Computed values

Calculations on single Ca atom on S-deficient freestanding monolayer 1T-TiS<sub>2</sub>, one S atom removed from the top surface (as-landed position, atom supplied from below) with r²SCAN+rVV10 yield a Q<sub>B</sub>(Ca) of 1.52 e and a distance of closest approach between Ca and S atoms of 2.58 angstrom.

Calculations on lone calcium adatom on suspended monolayer 1H-WSe<sub>2</sub> with one W and three of its coordinating Se atoms missing, cut from the upper surface (adsorption from the upper side, relaxed) with r²SCAN+rVV10 yield a Q<sub>B</sub>(Ca) of 1.40 e, a Hirshfeld magnetic moment of Ca of 0.00 μ_B, a total spin moment of the cell of 0.0 μ_B, a distance of closest approach between Ca and Se atoms of 2.70 angstrom and a distance of closest approach between Ca and W atoms of 3.14 angstrom.